{"formula": "ZrY2As3", "sg": "I4/mmm", "case": "(110) facet, film 8.4 angstroms in thickness", "xc": "r²SCAN+D3(BJ)", "remark": "doubtful: it includes the strain energy of another functional's geometry", "surface energy per unit area [J/m2]": 0.9}
{"formula": "Nb3Si2", "sg": "P4/mbm", "case": "(100) facet, film 10.1 angstroms in thickness", "xc": "optB88-vdW", "remark": "doubtful: it includes the strain energy of another functional's geometry", "surface energy per unit area [J/m2]": 2.5}
{"formula": "AlCsCl4", "sg": "Pnma", "case": "(100) facet, film 11.6 angstroms in thickness", "xc": "r2SCAN", "surface energy per unit area [J/m2]": 0.1}
{"formula": "LaMg3Ca2", "sg": "P4/mmm", "case": "(101) facet, film 11.1 angstroms in thickness", "xc": "HSE12s", "remark": "doubtful: it includes the strain energy of another functional's geometry", "surface energy per unit area [J/m2]": 0.7}